crystal	space group	case	method	density of states within about 0.4 eV of the Fermi level [states/eV per atom]
La4BiAsSe2	No. 10	neutral As self-interstitial (As_i), 32-atom cell	DFT-PBEsol	0.474